Simulation summary

compound	space group	case	method	remark	result
CH3CH(CH3)OH adsorbed on Si-terminated C49-TiSi2(021) (axes a < c < b)	-	-	detailed balance with unit sticking on rev-vdW-DF2	this method missed its lab check on binding energies	log₁₀ of the desorption rate coefficient in s⁻¹ at 200 °C 10.2; log₁₀ of the desorption rate coefficient in s⁻¹ at 300 °C 11.2; log₁₀ of the desorption rate coefficient in s⁻¹ at 400 °C 11.9
the reaction NH3* → NH2* + H* on Ir(111) precovered with 1.2 (EtCp) per nm²	-	1.61 nm² cell	r2SCAN+rVV10//rev-vdW-DF2	the same calculation in rev-vdW-DF2 missed its lab check on clean surfaces' barriers; any barrier to entering the layer is left out	transition-state energy referenced to the vapor-phase reactant 0.09 eV
c-In2O3	-	Si replacing In, S6-symmetric In site, charge +1	HSE06 hybrid DFT	-	smallest eigenvalue of the on-site force-constant matrix of Si 16.6 eV/Å²; intermediate principal on-site spring constant k_mid of silicon 19.6 eV/Å²; maximum principal value of the onsite force-constant tensor Φii of the silicon atom 19.6 eV/Å²
the Σ11 (441)/(-2-25)[1-10] asymmetric tilt grain boundary in CsCl-type IrAl	-	-	r2SCAN + Landauer transport	this method missed its lab check on pure metals' clean boundaries; may not be converged	resistance-area product 11.9 fΩ m²; mean probability of electron backscattering into the (441) grain for incidence from that grain 78.5 %; mean probability of electron backscattering into the (-2-25) grain for incidence from that grain 78.9 %; Landauer conductance per unit area 0.06622 ×10¹⁵ S/m²
vacuum-separated HfO2 (001) slab containing 6 cation planes and constructed from the non-centrosymmetric orthorhombic structure (space group Pca2_1)	-	polar axis c, with 3 H2O taken up on each face and 1 × (H⁺ taken off on the positive face and H⁺ added on the negative face) per 26 Å² cell	r2SCAN+rVV10	not checked against measurements; the lowest empty level may be a vacuum state; some molecules are loosely bound and turn easily; sensitive to the arrangement of H; the k-mesh can miss a band edge	electron affinity (positive polarization face) 1.62 eV; electron affinity (EA) on the face with negative polarisation charge 0.49 eV; calculated energy gap (counting any surface states) 4.77 eV
reaction Ru(EtCp)2* → Ru(cyclo[C(CH2CH2)CHCHCHCH])(EtCp)* + H* on Ru(10-11)	-	-	RPBE//rev-vdW-DF2	the reactant is unbound in this method, so this means little	activation energy from the adsorbed reactant 1.11 eV
TaN	P-62m	-	optB88-vdW//rev-vdW-DF2	not checked against measurements	free energy of formation at 200 °C from solid tantalum and N2 gas at 1 bar, with harmonic phonons -1.082 eV/atom; free energy of formation at 300 °C from solid tantalum and N2 gas at 1 bar, with harmonic phonons -1.031 eV/atom; free energy of formation at 400 °C from solid tantalum and N2 gas at 1 bar, with harmonic phonons -0.980 eV/atom
Ru at a Σ = 11 (332)[1-10] symmetric tilt GB in body-centred cubic Mo	-	substituting on the most compressed Mo site, one solute atom per 0.93 nm²	r2SCAN meta-GGA	this method missed its lab check	E_seg vs. substitutional solute in bulk Mo (E_seg < 0: segregation favored) -0.02 eV
Al3Hf	I4/mmm, #139	C replacing Al, the 2b Al site, D022 structure	LAK + defect scattering theory	not checked against measurements	Tr(Δρ0)/(3c) (c → 0) 28.6 μΩ cm per at.%
beta-Ga2O3	C2/m	C on O's site next to F on O's site, charge 0, spin 1/2, on the O site with 3 Ga at a mean 1.91 Å and the O site with 3 Ga at a mean 1.87 Å, about C1 symmetry, nucleus: Ga with 1 C at 1.87 Å and 3 O at 1.87 to 1.90 Å, 1.87 Å from the atom with the most spin	HSE06 hybrid DFT	this charge is never the stable one	CQ(⁶⁹Ga) -43.2 MHz; quadrupolar asymmetry parameter ηQ 0.35; local spin population from Voronoi analysis 0.013 electrons; local s-channel spin population (PAW-sphere projection) -0.009 electrons; p-orbital spin population in the atom's PAW sphere -0.002 electrons; d-projected spin magnetization within the atom's PAW sphere 0.015 electrons
gaseous AlCl2(OSiMe3)⁻	-	doublet, anion of: dichloro(trimethylsiloxo)aluminium	ωB97X-D3(BJ)	-	zero-point energy 3.231 eV
AlN(10-10) with 1 ML of NH2 on Al and 1 ML of H on N (1 ML = one per top-layer atom of that element)	-	C atom (in CH3Al; bonded to 3 H and Al) of the adsorbed product of the step N-H* + N-AlMe2* → (N)2AlMe* + CH4 (earlier: AlMe3 monomer binds at N-H and loses Me as CH4), coverage 1.08 per nm²	HSE06 ΔSCF on r2SCAN+rVV10 geometries	not checked against measurements; the product may have lower forms	C 1s core-level shift with respect to C bound to 3 H and Al in gaseous TMA -1.49 eV